1. Ga4GeSb2Te in I-42m: G0W0 from r2SCAN (with r2SCAN's spin-orbit coupling added) theoretical G0W0+SOC direct band gap 0.72 eV, theoretical E_g,dir − E_g (G0W0+SOC) 0.00 eV
2. Fe7Ir in P-6m2: r2SCAN ΔE_f 0.1 eV per atom
3. EuAu2Hg(100) surface in Cmcm: r2SCAN work function φ 4.4 eV
4. AgIn3As2Te2 in P-4m2: r2SCAN+rVV10 bulk modulus B_0 52 GPa
5. Y2Co2Al in Immm, neutral missing yttrium atom: r2SCAN change in total cell magnetization due to one vacancy -0.85 Bohr magnetons
6. Sr4CaPd2Sb in I4/mcm, no spin: r2SCAN atomic volume 32 Å3/atom
7. Hf3Ni4Ge4 in Immm: r2SCAN atomic volume 15 Å3/atom
8. ordered Mg0.25Cd0.25Zn0.5Se in I-4: r2SCAN+rVV10, without spin-orbit coupling, averaged at 300 K, over all directions mean hole effective mass m_h* 0.83 m_0